At the HSE06 ΔSCF on r²SCAN+rVV10 geometries level, an F atom (bonded to Si of the surface) of reacted BF3 (split into BF2 (on O) and F (on Si)) on amorphous SiO2 with 4.1 OH per nm² (coverage 0.69 per nm²) (remark: its lab check passed, but had no case like this; one small patch, and a learned potential made the glass; the surface is metastable, as it has a lower form; other products may be lower) shows a F 1s binding energy (referenced to the vacuum level of the adsorbate-free surface, calibrated to one measured line) of 693.23 eV.

According to HSE06 ΔSCF, an added F atom (bonded to 1 C at 1.42 Å; 0.5 Å into the amorphous SiO2 from the interface) at a C dangling bond (backed by three Si) with added F (charge 0; 0.2 Å into the 4H-SiC from the interface) in a stack of SiO2/4H-SiC(11-20) interface (remark: atoms' shifts narrowly missed their lab check; one small model of the interface) has a F 1s XPS peak position in binding energy (4H-SiC VBM at zero, calibrated to one measured peak) of 683.71 eV.

At the PBEsol ΔSCF on r²SCAN+rVV10 geometries level, a surface F atom (bonded to Al, and to Al of the adsorbate; 0.1 Å below the adsorbate-free surface's top heavy atom; one of 2 alike) beside reacted AlMe2Cl (split into C2H6Al (on Al and F) and Cl (on Al)) on AlN(0001), with three F for every four top Al atoms (coverage 1.00 per nm²) (remark: its lab check passed, but had no case like this; the slab has an unscreened polarization field; the slab's own field lowers the top's lines by roughly 0.55 eV against the substrate's; other products may be lower) shows a F 1s binding energy (referenced to the vacuum level of the adsorbate-free surface, calibrated to one measured line) of 693.39 eV.

At the HSE06 ΔSCF on r²SCAN+rVV10 geometries level, an F atom (bonded to 3 Al of the surface) of reacted HF (split into F (on Al) and H (on O)) on amorphous Al2O3 with 7.2 F per nm² (coverage 0.90 per nm²) (remark: its lab check passed, but had no case like this; one small patch, and a learned potential made the glass; the surface is metastable, as it has a lower form; other products may be lower) shows a F 1s binding energy (referenced to the vacuum level of the adsorbate-free surface, calibrated to one measured line) of 693.20 eV.

According to r²SCAN ΔSCF on r²SCAN+rVV10 geometries, an F atom (bonded to Si) of intact adsorbed SiF4 on bare RuAl(110) (coverage 1.00 per nm²) (remark: its lab check passed, but had no case like this; partly dissociated, with a bond stretched by over 18%; at best metastable, as a reacted form is lower) has a F 1s binding energy (referenced to the Fermi level, calibrated to one measured line) of 685.55 eV.

According to r²SCAN ΔSCF on r²SCAN+rVV10 geometries, an F atom (in a molecule with no bond to the surface; bonded to C; one of 3 alike) of intact adsorbed CHF3 on InGaZnO4 (amorphous, bare surface) (θ = 0.86 nm⁻²) (remark: its lab check passed, but had no case like this; one small patch, and a learned potential made the glass) has a F 1s binding energy (referenced to the vacuum level of the adsorbate-free surface, calibrated to one measured line) of 694.21 eV.

According to r²SCAN ΔSCF on r²SCAN+rVV10 geometries, an F atom (bonded to Mo; F-Mo 1.86 Å) of intact adsorbed MoF6 on clean Co(0001) (θ = 1.19 nm⁻²) (remark: its lab check passed, but had no case like this; at best metastable, as a reacted form is lower; a charge-transfer final state, so the main line may lie higher) has a F 1s binding energy (referenced to the Fermi level, calibrated to one measured line) of 683.08 eV.

At the RPBE ΔSCF on r²SCAN+rVV10 geometries level, an F atom (bonded to 3 Mo of the surface) of reacted HF (split into F (on Mo) and H (on Mo)) on bare Mo(110) (coverage 0.89 per nm²) (remark: its lab check passed, but had no case like this; other products may be lower) shows a F 1s binding energy (referenced to the Fermi level, calibrated to one measured line) of 684.58 eV.